First-principles data

TaV4B6 (#65) | r2SCAN | reflectivity for light of wavelength 450 nm 48 % | reflectivity for light of wavelength 550 nm 51 % | reflectivity for light of wavelength 633 nm 53 % | reflectivity for light of wavelength 650 nm 53 %
Sr2Pd4AuSn3 (#115) | r2SCAN | heat of formation -0.7 eV atom⁻¹
C13H13NO6 (#2) | r²SCAN+rVV10 | minimum C–H interatomic distance 1.08 Å | minimum C–O interatomic distance 1.21 Å | minimum O–N interatomic distance 1.23 Å | nearest-neighbour spacing d(C–C) 1.35 Å
Y3AuIn3Ge2 (#189) | r2SCAN | ε_2 at 3 eV excluding the intraband (Drude) term 16 | ε_2 at 5 eV excluding the intraband (Drude) term 6.0